KPt2Al2 in I4/mmm was studied in r2SCAN+rVV10, where its share of sunlight that a flat surface absorbs equals 35 %, its ratio of the second-greatest to the greatest of the three principal plasma energies equals 1 and its mean absorption of a small sphere in water from 400 to 700 nm equals 26.6 μm² per μm³.
Within DFT-r2SCAN, Ni2SrGe in P63/mmc is found to have a share of sunlight that a flat surface absorbs of 43 %, a plasmonic quality −ε1/ε2 at 633 nm of 0.12, a reflectance at 633 nm of 49 %, a transmittance of daylight through a film 10 nm thick of 39 %, a contrast of the reflectance between polarisations at 633 nm of 9 points and a mean ε2 of the transitions between bands from 800 to 2500 nm of 7.4.